Computed values

Q: What does r2SCAN give for Mg on Al's site next to N on O's site in θ-Al2O3 (C2/m) (charge +1, at a 3-fold site of O, C1 symmetry, local vibrational mode: the only one, mainly a stretch of O-N) (remark: its lab check passed, but had no case like this)?
A: The harmonic frequency ω is 1022 cm-1, the harmonic vibrational frequency with the defect's ¹⁴N replaced by ¹⁵N is 1004 cm-1 and the harmonic vibrational frequency with ¹⁸O substituted for ¹⁶O at an O site 1.40 Å from the defect N atom is 999 cm-1.

Q: What does PBEsol give for the band of the antisymmetric deformation of CH3 bonded to C (4 modes per cell) at the reacting site after the step O-H* + AlEt3 → O-AlEt2* + C2H6 on hydroxylated (1̄11) face of monoclinic-phase HfO₂ with singly coordinated OH at 2.3 nm⁻² and bridging OH at 2.3 nm⁻² (1.3 nm² cell) (remark: such values missed their lab check in r2SCAN+rVV10; the product may have lower forms)?
A: The mean harmonic wavenumber weighted by IR intensity is 1415 cm-1.